1. Ru8B7P in P-6m2: r²SCAN formation enthalpy -0.35 eV per atom
2. layered antiperovskite Na4OI2: HSE06 calculated smallest valence-to-conduction band separation at the same k-point 3.74 eV
3. cadmium tin diarsenide (CdSnAs2) in P-4m2: r²SCAN cell volume per atom 28.3 Å³/atom
4. Ca2As in I4/mmm: PBE formation enthalpy -0.95 eV per atom
5. lanthanum trihydroxide (La(OH)3) in Imm2: r2SCAN+D4 calculated smallest valence-to-conduction band separation at the same k-point 4.42 eV
6. Ruddlesden-Popper barium orthoplumbate in I4/mmm: r²SCAN calculated smallest valence-to-conduction band separation at the same k-point 2.25 eV
7. ScTi2CuB5 in Cmcm: r²SCAN shear modulus G 179 GPa, Young's modulus 414 GPa
8. NbMnH3 in Cmcm: r²SCAN formation enthalpy -0.08 eV per atom
9. K2TiSe3 in Cmc2_1: PBE cell volume per atom 31.1 Å³/atom
10. RbScCl2F2 in P4/mmm: r²SCAN magnetic moment per atom 0.00 Bohr magnetons per atom
11. LuPdZn2 in Fm-3m: r²SCAN mass per unit volume 10.38 g/cm^3, E_compound − E_competing phases 110 meV/atom, atomisation energy per atom 3.35 eV per atom, electronic DOS g(E_F) 0.36 per eV per atom
12. RbSb in P212121: HSEsol calculated smallest valence-to-conduction band separation at the same k-point 1.10 eV, bandgap calculated with spin–orbit coupling (SOC) 1.06 eV, mass per unit volume 4.12 g/cm^3, E_compound − E_competing phases -50 meV/atom; vs experimental value: band gap 0.88 eV, density 4.08 g/cm³ (X-ray)
13. CsNbTeO6 in Ima2: r²SCAN shear modulus G 84 GPa, Young's modulus 204 GPa
14. Ra2HgWO6 in Fm-3m: r²SCAN clamped-ion permittivity ε_∞ computed with the r2SCAN functional 5.05
15. TlSr2TaO6 in P2_1/c: r²SCAN cell volume per atom 14.0 Å³/atom
16. Mn2TeO6 in P42/mnm: r²SCAN formation enthalpy -1.65 eV per atom